Q: What does r2SCAN with HSE06 band edges give for a H_i center in La2O8S2Ta3 [No. 58]?
A: The no-phonon line energy for electron trapping by the defect in charge state +1 is 1.01 eV, the relaxation energy for electron capture in charge state +1 is 0.69 eV, the mean phonon energy ħω for electron capture at q = +1 is 32 meV, the lower bound on the HR factor for electron capture at charge +1 is 21.2 and the classical barrier for electron capture by multiphonon emission at a center of charge +1 is 0.04 eV.